DFT results

Calculations on neutral V(Mg) in MgTe [P6₄22] (Mg-rich environment, 24 atoms per supercell) with SevenNet-l3i5 (machine-learned potential) yield a formation energy E_f of 2.02 eV. Calculations on neutral Clᵢ in Li₅Cl₄Br [Immm] (vs. pure elements, 30 atoms/cell) with PBEsol yield a formation energy E_f of 2.16 eV. Calculations on a neutral Li vacancy (11-fold site) in Li2Si [R-3m] (24-atom cell, Si-rich) with PBE (remark: doubtful: it includes the strain energy of another functional's geometry) yield a formation energy E_f of 0.80 eV. Calculations on neutral P(Cl) in Ba₂PCl [R-3m] (vs. pure elements, 28 atoms/cell) with MACE-MPA-0 (machine-learned potential) yield a formation energy E_f of 2.93 eV. Calculations on neutral V(Sb) (site 2 of 7) in Zr₄GeSb₇ [Pm] (vs. pure elements, 24 atoms/cell) with LDA (remark: doubtful: it includes the strain energy of another functional's geometry) yield a formation energy E_f of 2.78 eV. With PET-MAD-S 1.6 (machine-learned potential), we obtain for neutral Si(C) in CSi₇ [Amm2] (C-rich environment, 32 atoms per supercell) a formation energy E_f of -1.89 eV. With r2SCAN, we obtain for a neutral Ti-on-Si antisite (site 6 of 8) in HfTi2TaSi8 [Pm] (24-atom cell, from the pure elements) a formation energy E_f of 0.07 eV. With PBE, we obtain for a neutral Nb vacancy (site 1 of 3) in TaNb5N6 [Pmm2] (24-atom cell, from the pure elements) a formation energy E_f of 3.68 eV. Calculations on a neutral Al-on-P antisite (next to 3 Ga and 1 P) in GaAlP2 [R3m] (28-atom cell, from the pure elements) with r2SCAN yield a formation energy E_f of 2.17 eV. Calculations on neutral Au(Ni) (next to 1 Au, 3 Cu, 6 Ni and 4 Sn) in Ni₄AuCuSn₂ [R-3m] (vs. pure elements, 32 atoms/cell) with WC (remark: doubtful: it includes the strain energy of another functional's geometry) yield a formation energy E_f of 0.70 eV. Calculations on neutral V(O) (2-fold site) in Ag₂O₃ [Fdd2] (Ag-rich environment, 30 atoms per supercell) with PBE (remark: doubtful: it includes the strain energy of another functional's geometry) yield a formation energy E_f of 0.23 eV. Calculations on neutral V(Zr) in HfZrN₂ [P-6m2] (vs. pure elements, 36 atoms/cell) with MACE-MPA-0 (machine-learned potential) yield a formation energy E_f of 3.40 eV. Calculations on neutral Teᵢ in As₂Te₃ [C2/m] (Te-rich environment, 30 atoms per supercell) with PBE+D3(BJ) (remark: doubtful) yield a formation energy E_f of 2.43 eV. With PBEsol, we obtain for neutral V(Si) (site 3 of 3) in Ge₂Si₃ [P-1] (Ge-rich environment, 30 atoms per supercell) (remark: doubtful) a formation energy E_f of 2.97 eV. Calculations on neutral V(Mn) in pyrolusite (MnO₂) (Mn-rich environment, 24 atoms per supercell) with PBEsol yield a formation energy E_f of 7.39 eV. With PET-OMat-S (machine-learned potential), we obtain for neutral Sbᵢ in SrZrPd₂Sb₂ [R3m] (vs. pure elements, 24 atoms/cell) a formation energy E_f of 2.12 eV. Calculations on neutral In(Ga) in ScInGaN₃ [P3m1] (vs. pure elements, 24 atoms/cell) with LDA (remark: doubtful: it includes the strain energy of another functional's geometry) yield a formation energy E_f of 0.47 eV. With PBEsol, we obtain for neutral V(I) in a sheet of YCI (vs. pure elements, 24 atoms/cell) a formation energy E_f of 2.79 eV. Calculations on neutral P(Co) (site 2 of 2) in Co₃Ni₃P₄ [Pmm2] (vs. pure elements, 30 atoms/cell) with MACE-MPA-0 (machine-learned potential) yield a formation energy E_f of 2.23 eV. With r2SCAN, we obtain for neutral Hᵢ in SiGe₇ [P-43m] (Ge-rich environment, 64 atoms per supercell) (remark: doubtful: it includes the strain energy of another functional's geometry) a formation energy E_f of 1.24 eV. With PBE+D3(BJ), we obtain for a neutral Se vacancy (site 4 of 5) in In5Ga3Se5S3 [P1] (32-atom cell, from the pure elements) a formation energy E_f of 2.48 eV. With PBE, we obtain for neutral V(N) (next to 3 Sn and 2 Zn) in ZnSnN₂ [P-6m2] (vs. pure elements, 32 atoms/cell) a formation energy E_f of -0.13 eV. With optB88-vdW, we obtain for neutral In(Ga) in In₂GaSb₃ [P3m1] (vs. pure elements, 24 atoms/cell) (remark: doubtful: it includes the strain energy of another functional's geometry) a formation energy E_f of 0.21 eV. Calculations on neutral V(Ge) in Ge₂SnSiO₈ [Immm] (vs. pure elements, 36 atoms/cell) with PBEsol yield a formation energy E_f of 11.28 eV.